First-principles data

Dy7Ir2Te2 in Imm2, 193Ir Mössbauer spectrum by DFT-r2SCAN => quadrupole splitting (QS) at the Ir site 4.17 mm/s, EFG tensor eigenvalue Vzz for Ir 26.1 ×10²¹ V/m², EFG asymmetry parameter η at the Ir site 0.48
Al3Ir2NiTiSc2 in Amm2, 193Ir nuclear gamma resonance (NGR) spectrum by DFT-r2SCAN => quadrupole splitting (QS) at the Ir site 3.95 mm/s, EFG tensor eigenvalue Vzz for Ir 23.4 ×10²¹ V/m², EFG asymmetry parameter η at the Ir site 0.77
Ba2PdAuAl6 in R-3m, 197Au Mössbauer spectrum by DFT-r2SCAN => quadrupole splitting (QS) at the Au site -0.21 mm/s, EFG tensor eigenvalue Vzz for Au -1.94 ×10²¹ V/m², EFG asymmetry parameter η at the Au site 0.00
IrBa2O6 in P6_3mc, 193Ir nuclear gamma resonance (NGR) spectrum by DFT-r2SCAN => quadrupole splitting (QS) at the Ir site 0.38 mm/s, EFG tensor eigenvalue Vzz for Ir 2.44 ×10²¹ V/m², EFG asymmetry parameter η at the Ir site 0.00
Au2BaKH6 in C2/c, 197Au nuclear gamma resonance (NGR) spectrum by DFT-r2SCAN => quadrupole splitting (QS) at the Au site -7.37 mm/s, EFG tensor eigenvalue Vzz for Au -66.9 ×10²¹ V/m², EFG asymmetry parameter η at the Au site 0.49
Zr2Ir3Si in R-3m, 193Ir Mössbauer spectrum by DFT-r2SCAN => quadrupole splitting (QS) at the Ir site -2.35 mm/s, EFG tensor eigenvalue Vzz for Ir -14.6 ×10²¹ V/m², EFG asymmetry parameter η at the Ir site 0.50
IrRaF6 in R-3, 193Ir nuclear gamma resonance (NGR) spectrum by DFT-r2SCAN => quadrupole splitting (QS) at the Ir site -6.62 mm/s, EFG tensor eigenvalue Vzz for Ir -42.8 ×10²¹ V/m², EFG asymmetry parameter η at the Ir site 0.12
Al3PdIr2Zr2Hf in Amm2, 193Ir nuclear gamma resonance (NGR) spectrum by DFT-r2SCAN => quadrupole splitting (QS) at the Ir site 6.83 mm/s, EFG tensor eigenvalue Vzz for Ir 44.3 ×10²¹ V/m², EFG asymmetry parameter η at the Ir site 0.02
Al4Au2Pd3 in C2/m, 197Au nuclear gamma resonance (NGR) spectrum by DFT-r2SCAN => quadrupole splitting (QS) at the Au site -0.21 mm/s, EFG tensor eigenvalue Vzz for Au -1.96 ×10²¹ V/m², EFG asymmetry parameter η at the Au site 0.20
IrRh14Ni in Amm2, 193Ir nuclear gamma resonance (NGR) spectrum by DFT-r2SCAN => quadrupole splitting (QS) at the Ir site -0.16 mm/s
AuRb5F8 in I-4, 197Au nuclear gamma resonance (NGR) spectrum by DFT-r2SCAN => quadrupole splitting (QS) at the Au site -1.79 mm/s, EFG tensor eigenvalue Vzz for Au -16.9 ×10²¹ V/m², EFG asymmetry parameter η at the Au site 0.00
InAu2CaBa in I-4m2, 197Au nuclear gamma resonance (NGR) spectrum by DFT-r2SCAN => quadrupole splitting (QS) at the Au site 3.85 mm/s, EFG tensor eigenvalue Vzz for Au 34.8 ×10²¹ V/m², EFG asymmetry parameter η at the Au site 0.52